Computed values

formula; symmetry; case; method; remark; result
tetragonal Zn2Mn3Cr3C2; P4mm, no. 99; -; MACE-MPA-0 (machine-learned potential); without LO-TO splitting; highest Γ-point phonon frequency 638 cm^-1
cubic Sr6N2BiP; Fm-3m, no. 225; -; r²SCAN; -; "isotropic shear modulus μ (Hill approximation) 41.82 GPa; VRH Young's modulus 98.33 GPa; elastic stiffness c11 113.9 GPa; elastic stiffness c12 18.88 GPa; elastic stiffness c44 38.41 GPa"
monoclinic Al8P3As5; Cm, no. 8; Cm atomic arrangement with 33% mixed pairs; r²SCAN; doubtful: it includes the strain energy of another functional's geometry; total energy with respect to the Cm configuration with 46% unlike-atom pairs -0.005 meV/atom
monoclinic TiHfB2; P21/m, no. 11; (001) biaxial strain, ε = +1%; GGA-PBE; -; "cell length a 4.812 angstrom; lattice parameter b 3.179 angstrom; c 6.339 angstrom; density 8.496 g cm⁻³; average nearest-neighbor distance ⟨dNN⟩ 2.151 angstrom; d_min(B–first shell) 1.863 angstrom"
GeSi5C6; P3m1; -; GGA-PBEsol; -; "density 3.697 g cm⁻³; average nearest-neighbor distance ⟨dNN⟩ 1.896 angstrom; cell length a 3.111 angstrom; c 15.28 angstrom; mean distance between the germanium site and the 4 closest atoms 1.948 angstrom"
SnS; -; freestanding sheet; r²SCAN; doubtful: it relaxed to a cell whose proportions differ from the given one's by over 8%; VBM depth below vacuum 5.03 eV
rhombohedral Zr2HgCdS6; R32, no. 155; (0001) biaxial strain, ε = +1.6%; GGA-PBEsol; -; "cell length a 6.713 angstrom; c 17.13 angstrom; density 5.125 g cm⁻³; average nearest-neighbor distance ⟨dNN⟩ 2.507 angstrom; d_min(Cd–first shell) 2.496 angstrom; largest Cd–ligand distance in the first coordination shell 2.496 angstrom"
B2 ScRu; Pm-3m, no. 221; -; DFT-LDA; -; calculated Eg 0.00 eV